[r²SCAN] Ga4Al3P6As (R3m), +0.5% biaxial strain in the (10-10) plane (remark: doubtful): me* = 0.38 m₀
[r²SCAN] HfSn3O8 (C2/m): me* = 0.30 m₀
[HSE06] GaAl4P4As (R3m): me* = 0.32 m₀
[r²SCAN] MgZnSn2P4O16 (C2/m), +3% biaxial strain in the (001) plane: me* = 0.49 m₀
[LDA] K2Ga2As3 (P21/c), +2.25% uniaxial strain along [100], other dimensions held: me* = 0.12 m₀
[r²SCAN] MgHg3S4 (C2/m): me* = 0.34 m₀
[HSE06] La2YIn3Te6 (C2/m) (remark: doubtful): me* = 0.54 m₀
[HSE06+D3] C8H8Br4 (P21/c) (remark: doubtful): me* = 2.16 m₀
[r2SCAN+D4] C5H4O3 (P21/c), at 2 GPa: me* = 2.50 m₀
[r2SCAN+D4] F (R-3m), at 4 GPa: me* = 1.37 m₀
[r²SCAN] Ca2NF (Fd-3m): me* = 0.47 m₀
[r²SCAN] Pb3HgS3Se (R3m) (remark: doubtful: the k-points may have missed a band edge, or a crossing of bands): me* = 0.24 m₀